{"compound": "Cd2PoSe", "space_group": "P-4m2", "method": "r²SCAN+rVV10", "electrons per atom (filled shells, Cd 4d)": 10, "band centre from the valence band top (filled shells, Cd 4d) [eV]": -8.42, "electrons per atom (filled shells, Po 6p)": 5.0, "band centre from the valence band top (filled shells, Po 6p) [eV]": -1.82, "electrons per atom (filled shells, Se 4p)": 5.2, "band centre from the valence band top (filled shells, Se 4p) [eV]": -2.56}